Simulation summary

Within vdW-DF-cx, Li_i^× in GaSb (32-atom supercell, Sb-rich conditions) (remark: doubtful: it includes the strain energy of another functional's geometry) is found to have a defect formation energy of 0.13 eV.
Within LDA, V_Mo^× (site 1 of 2) in MoN (No. 194) (32-atom supercell, Mo-rich conditions) is found to have a defect formation energy of 1.72 eV.
V_W^× in WVN2 (No. 194) (supercell size: 32 atoms, reference: pure elements) was studied in GGA-PBEsol (remark: doubtful: it includes the strain energy of another functional's geometry), where its defect formation energy equals 1.35 eV.
Within r²SCAN, V_Cl^× in Ca3AsCl3 (No. 221) (supercell size: 28 atoms, reference: pure elements) is found to have a defect formation energy of 4.90 eV.